DFT results

| Formula | Symmetry | Case | Functional | Remark | Apparent carrier density 1/(e·abs(⟨RH⟩)) at 295 K [×10²² cm⁻³] | Ratio of Hall mobility to mean free path (in nm) at 295 K [cm² V⁻¹ s⁻¹] |
|---|---|---|---|---|---|---|
| LuPdGe | Imm2, orthorhombic | relaxed using the r2SCAN functional, a the shortest axis and b the longest | r2SCAN + Boltzmann transport with a constant mean free path | this method missed its lab check; so anisotropic that a polycrystal's value can lie far from the mean | 1.45 | 1.65 |